| Formula | Case | Method | Remark | Result |
|---|---|---|---|---|
| GaN (gallium nitride) | complex formed by a manganese atom occupying a gallium lattice site and interstitial beryllium (Mn_{Ga}–Beᵢ), charge +1, Cs symmetry, local vibrational mode: the 7th highest of 7, in a phonon gap | r2SCAN | - | modal KE fraction (N neighbour, 1.73 Å from defect Be) 0.38; fraction of the mode's kinetic energy localized on the defect's Be atom 0.20; mode kinetic energy fraction on N at 1.66 Å from the defect Be atom (higher value of 2 such neighbors) 0.13; proportion of the vibrational mode's kinetic energy carried by an N neighbour 1.66 Å away from the Be of the defect (lesser share of 2 such neighbours) 0.12; fraction of the mode's kinetic energy on a Mn atom 2.28 Å from the defect's Be atom 0.06; inclination to the c axis of the motion of the beryllium atom in the defect 55 deg |
| A-lanthanum oxide | complex formed by a hafnium atom occupying a lanthanum lattice site and a native oxygen interstitial (Hf_{La}–Oᵢ), charge -1, C3 but nearly C3v symmetry, local vibrational mode: the 3rd highest of 4, mostly of atoms other than the defect's O, 2-fold degenerate | r2SCAN | the structure may be metastable in r2SCAN; may lie within the host's longitudinal optical band | fractional contribution to the kinetic energy of the mode from one oxygen atom located 2.99 Å from the defect oxygen 0.21; fractional contribution to the kinetic energy of the mode from one oxygen atom located 3.02 Å from the defect oxygen 0.19; fractional contribution to the kinetic energy of the mode from one oxygen atom located 2.98 Å from the defect oxygen 0.18; fraction of the mode's kinetic energy on a Hf atom 1.94 Å from the defect's O atom 0.05; squared amplitude of the normalized mass-weighted eigenvector on an O atom close to the defect 0.05 |